Calculated properties

We ran DFT (r2SCAN) on the vacancy Frank partial in carbon (#227) (partial with b = 1/3⟨111⟩ bounding a (111) stacking fault, ξ ∥ ⟨110⟩, lowest-energy core of those found, dipole supercell with cores 11 Å apart) (remark: not checked against measurements) and found that its shortest C–C bond in the dislocation core is 1.44 Å and its max. C-C bond length (dislocation core) is 1.82 Å.